{"compound": "Sn3S4", "space_group": "C2/m", "method": "r2SCAN+rVV10", "energy above hull [meV/atom]": 90, "cohesive energy [eV/atom]": 3.68, "density [g/cm³]": 4.75, "formation energy with spin-orbit coupling [eV/atom]": -0.424}